DFT-PBE predicts that ordered In0.5Ga0.5Sb (P3m1) (remark: doubtful) has a shear modulus (Hill average) of 22.17 GPa, a Young's modulus (Hill average) of 55.99 GPa, an elastic constant C11 of 70.96 GPa, an elastic constant C12 of 25.99 GPa, an elastic constant C13 of 18.55 GPa and an elastic constant C33 of 85.76 GPa.
PET-MAD-S 1.6 (machine-learned potential) gives AuInSSe (R3m) (at 6 GPa) a volume of 19.7 Å³ per atom.
PET-OMat-S (machine-learned potential) predicts that nickel germanate (Fd-3m) (+1.6% biaxial strain in the (001) plane) has an energy relative to the unstrained cell of 4.174 meV/atom and a mean in-plane stress, positive in tension of 4.006 GPa.
DFT (LDA) predicts that MnTiO3 (R3c) (-2.25% biaxial strain in the (0001) plane) has a calculated band gap of 0.66 eV.
DFT-r2SCAN predicts that GeSi11 (Pmm2) has an energy of formation of 0.01 eV per atom.
PBE+D3(BJ) predicts that ordered W0.5Mo0.5Se2 (P-3m1) (+3% biaxial strain in the (0001) plane) has an energy relative to the unstrained cell of 23.34 meV/atom and a mean in-plane stress, positive in tension of 6.104 GPa.
DFT (LDA) gives ordered InP0.5Sb0.5 (P3m1) (+0.5% uniaxial strain along [0001]) (remark: without LO-TO splitting) a top optical phonon of 300 cm⁻¹.
When unstrained AlN (hexagonal, P63mc) is measured, the density is 3.255 g/cm³ (298 K). When unstrained AlN (zincblende, F-43m) is measured, a = 4.37 Å. DFT-PBEsol gives AlN (F-43m) (+1% biaxial strain in the (111) plane) a lattice constant a of 4.401 Å, a density of 3.193 g/cm³, a mean distance to the nearest neighbour of 1.898 Å, a shortest distance from N to its first shell of neighbours of 1.898 Å, a longest distance from N to its first shell of neighbours of 1.909 Å and a strain normal to the (111) plane of -0.365 %.
DFT-PBE predicts that NNb2O (R-3m) has a density of 7.873 g/cm³, a mean distance to the nearest neighbour of 2.202 Å, a lattice constant a of 3.262 Å, a lattice constant c of 14.82 Å and a mean distance from the N site to its 6 nearest neighbours of 2.145 Å.
MACE-MPA-0 (machine-learned potential) gives Ge3Mo2Si5W2 (Pm) a lowest optical phonon at the zone centre (negative if imaginary) of 123.8 cm⁻¹.
PBE+D3(BJ) predicts that ordered Ga0.5Al0.5As (P3m1) (-2.4% biaxial strain in the (0001) plane) has an energy relative to the unstrained cell of 14.34 meV/atom and a mean in-plane stress, positive in tension of -4.272 GPa.
AM05 predicts that Al2GaN4Sc (P3m1) (P3m1 order with 40% unlike pairs) has a calculated band gap of 2.94 eV.
DFT-PBEsol predicts that MnSiTa (P-62m) has a density of 10.98 g/cm³, a mean distance to the nearest neighbour of 2.432 Å, a lattice constant a of 6.333 Å, a lattice constant c of 3.448 Å and a mean distance from the Ta site to its 11 nearest neighbours of 2.713 Å.
In experiments on unstrained SiC (phase not stated), the band gap is 2.3 eV (298 K, one of two polymorphs). PBE+D3(BJ) predicts that 14H-silicon carbide (P3m1) (-1.6% biaxial strain in the (0001) plane) has a calculated band gap of 1.71 eV.
TPSS predicts that CaH2InN (P-6m2) (remark: doubtful: it includes the strain energy of another functional's geometry) has an energy of formation of 0.10 eV per atom.
DFT-PBEsol gives Ba2ZrTiO6 (P4/mmm) (at 4 GPa) a lattice constant a of 4.074 Å, a lattice constant c of 8.081 Å, a density of 6.310 g/cm³, a mean distance to the nearest neighbour of 2.160 Å, a shortest distance from Ba to its first shell of neighbours of 2.813 Å and a longest distance from Ba to its first shell of neighbours of 2.926 Å.
AM05 predicts that In2Zn (I4/mcm) (+0.8% uniaxial strain along [001]) has a calculated band gap of 0.00 eV.
DFT-PBEsol gives Ge2O8SiSn (C2) a hole mass (harmonic mean over directions) of 3.210 m_e, a shear modulus (Hill average) of 19.17 GPa, a Young's modulus (Hill average) of 39.58 GPa, a Poisson's ratio (Hill average) of 0.032 and a longitudinal speed of sound in a polycrystal of 3.230 km/s.
DFT-PBEsol predicts that Al3PAs2 (Imm2) has an energy of formation of -0.48 eV per atom.
DFT-PBEsol gives BaCaTi2O6 (P4/mmm) (-0.5% uniaxial strain along [110]) a calculated smallest direct gap of 2.063 eV.
PBE+U gives Mn6MoO16Sr4 (I-43m) an energy of formation of -2.34 eV per atom.
PBE+D3 predicts that a freestanding sheet of O4PbSn3 (remark: doubtful) has an ionization potential of 4.91 eV.
MACE-MPA-0 (machine-learned potential) gives Hf2N5Ti2Zr (Imm2) (-1.6% biaxial strain in the (100) plane) a volume of 10.9 Å³ per atom.
DFT-r2SCAN predicts that Al2AsIn2Sb3 (Imm2) (at 2 GPa) has a volume of 24.1 Å³ per atom.
DFT-PBE gives a freestanding sheet of molybdenum disulfide an ionization potential of 5.80 eV.
HSE06@PBE predicts that rhombohedral perovskite potassium niobate has a calculated smallest direct gap of 5.175 eV.
r2SCAN+D3(BJ) predicts that a freestanding sheet of bismuth sulfide (on the lattice of Bi2Se3) has an electron affinity of 4.60 eV.
vdW-DF-cx predicts that Mg2SeTe (Pmn21) has a calculated smallest direct gap of 2.026 eV.
DFT-PBEsol gives Al2Ga3InN6 (Cm) (-3% biaxial strain in the (010) plane) a hole mass (harmonic mean over directions) of 0.612 m_e, an energy relative to the unstrained cell of 23.75 meV/atom and a mean in-plane stress, positive in tension of -10.71 GPa.
r2SCAN+rVV10 gives a freestanding sheet of CdMoO6Te a calculated smallest direct gap of 3.666 eV.
GFN1-xTB (tight binding) gives Ga2InP3 (I-4m2) (-3.6% uniaxial strain along [100]) an energy relative to the unstrained cell of 9.732 meV/atom and a uniaxial stress, positive in tension of -3.764 GPa.
r2SCAN+SOC predicts that N2Pr (Fm-3m) (at 6 GPa) has a density of states within about 0.2 eV of the Fermi level of 1.204 states/eV per atom.